When tetragonal NpCuPO [P4/nmm, #129] is calculated with r2SCAN, the 450 nm reflectance is 33 %, the 550 nm reflectance is 39 %, the 633 nm reflectance is 44 % and the 650 nm reflectance is 45 %. We ran r2SCAN on orthorhombic Sc2ZrZn8 [Immm, #71] and found that its 450 nm reflectance is 52 %, its 550 nm reflectance is 53 %, its 633 nm reflectance is 55 % and its 650 nm reflectance is 54 %. We ran r2SCAN on orthorhombic Y4Rh3Si [Pmm2, #25] and found that its 450 nm reflectance is 55 %, its 550 nm reflectance is 58 %, its 633 nm reflectance is 58 % and its 650 nm reflectance is 59 %. We ran r2SCAN on tetragonal La2Zn4GaSi3 [P-4m2, #115] and found that its 450 nm reflectance is 57 %, its 550 nm reflectance is 57 %, its 633 nm reflectance is 56 % and its 650 nm reflectance is 56 %. We ran r2SCAN on trigonal Li3CmAs2 [P-3m1, #164] and found that its 450 nm reflectance is 34 %, its 550 nm reflectance is 40 %, its 633 nm reflectance is 39 % and its 650 nm reflectance is 39 %. When orthorhombic TaNb2In [Cmmm, #65] is calculated with r2SCAN, the 450 nm reflectance is 56 %, the 550 nm reflectance is 54 %, the 633 nm reflectance is 54 % and the 650 nm reflectance is 55 %. We ran r2SCAN on tetragonal NpMn2Ge2 [I4/mmm, #139] and found that its 450 nm reflectance is 45 %, its 550 nm reflectance is 48 %, its 633 nm reflectance is 49 % and its 650 nm reflectance is 49 %. When rhombohedral Sc3MnRh4 [R-3m, #166] is calculated with r2SCAN, the 450 nm reflectance is 38 %, the 550 nm reflectance is 48 %, the 633 nm reflectance is 57 % and the 650 nm reflectance is 59 %.